DFT results

NaY(CO3)F2 (Pnma) by DFT-r2SCAN => elastic modulus c11 248 GPa, elastic modulus c12 24.8 GPa, elastic modulus c13 41.5 GPa, elastic modulus c22 137 GPa, elastic modulus c23 25.8 GPa, elastic modulus c33 144 GPa
SrAlSi (P-6m2) by DFT-r2SCAN => elastic modulus c11 141 GPa, elastic modulus c12 46.2 GPa, elastic modulus c13 21.7 GPa, elastic modulus c33 76.0 GPa, elastic modulus c44 40.0 GPa